Computed values

Ga2In2As3N in Pm, monoclinic by PBEsol → energy of mixing ΔE_mix (reference states: InGaN2 and InGaAs2, both in space group Pmc21) 106.8 meV atom⁻¹
GaInAsN in Pmc21, orthorhombic by r²SCAN (remark: doubtful: it includes the strain energy of another functional's geometry) → energy of mixing ΔE_mix (reference states: InGaN2 and InGaAs2, both in space group Pmc21) 107.3 meV atom⁻¹